Simulation summary

## B on Si's site near the interface of pseudomorphic Si0.75Ge0.25 on Si(001), Δz = 2.0 Å into Si from interface 1, site with coordination 4 (all Si)
HISS results
remark: one site in one model; shallow levels aren't counted
stable charge state across the Si0.75Ge0.25 band gap: -1 e

## N dangling bond (backed by two Si) with S in place of the N near the interface of nitrided SiO2 on Si0.75Ge0.25(110) strained to Si, at a depth of 0.2 Å in the Si0.75Ge0.25 from interface 2
DFT-r2SCAN results
remark: one site in one model; shallow levels aren't counted
stable charge state across the Si0.75Ge0.25 band gap: 0.00 e